Computed values

Formula	Case	Method	Remark	Result
W(111) [Pm-3n] grown on rhombohedral InSe(0001)	-	r2SCAN+rVV10	this method failed a lab check: work of separation	work of separation 2.21 J/m²
monolayer MoSTe stacked on monolayer MoTe2	-	r2SCAN+rVV10 with HSE06 band edges	-	electron barrier from the lower sheet into the upper 0.413 eV
tetragonal NbTe4(110) grown on tetragonal Ti2N(111)	-	r2SCAN+rVV10	-	work of separation 2.44 J/m²; shortest distance across 2.64 Å; contact potential -0.05 eV
antimony impurity on the Si site at an abrupt Si(001)/SiO2 interface	2D concentration of 1.69×10¹⁴ atoms per cm²	DFT-HSE06	a nearly equal site gives another shift; includes band bending; an idealized interface; this method failed its lab check	potential step from the dopant (rise of SiO2's bands against Si's) -0.58 eV
hexagonal Ta4AlC3(0001) grown on orthorhombic BaPdS2(110)	-	r2SCAN+rVV10	this method failed a lab check: work of separation	work of separation 2.74 J/m²
amorphous Ta0.6Si0.4O1.4N0.6 on 4H-SiC	-	r2SCAN with hybrid band edges	a learned potential made the glass	hole barrier 1.263 eV
Pd2Ga contact on Ge(110)	-	DFT-r2SCAN	-	interface energy 0.56 J/m²
Ta2Si on Si(001), with segregated Y	-	r2SCAN with HSE06 band edges	this method failed its lab check	electron barrier 0.22 eV; hole barrier 0.90 eV
monoclinic Ni3Sn4(100)/orthorhombic Cu2HgSiSe4(010)	-	r2SCAN+rVV10 with HSE06 band edges	this method failed a lab check: a barrier's change between two metals on one substrate	electron barrier 0.23 eV; hole barrier 0.81 eV
Au5Sn on 4H-SiC(0001)	-	DFT-r2SCAN	-	interface energy 1.22 J/m²
cubic ScSb(100) grown on orthorhombic ZnAs(001)	-	r2SCAN+rVV10	this method failed a lab check: work of separation	work of separation 0.65 J/m²
Im-3m Ta(110) on P21/c Pb2O3(100)	-	r2SCAN+rVV10	this method failed a lab check: work of separation	work of separation 3.86 J/m²
Ti2AlC contact on InGaP2(001)	-	DFT-r2SCAN	-	interface energy -0.33 J/m²
Sb2O3(100) with an Ir(111) overlayer	-	r2SCAN+rVV10	this method failed a lab check: a work of adhesion's change between two substrates	work of separation 0.86 J/m²; work of adhesion (at most twice the metal's surface energy) 0.86 J/m²; contact angle 135 degrees
cubic LaS(100) grown on cubic Co(111)	-	r2SCAN+rVV10	-	work of separation 2.06 J/m²; shortest distance across 2.59 Å; contact potential -3.16 eV
junction between Sr0.5Pb0.5TiO3 and AgTaO3 on a (001) AgTaO3 substrate	-	a dielectric-dependent hybrid + spin-orbit coupling	this method failed a lab check: barrier for electrons	electron barrier from the first layer into the second 0.224 eV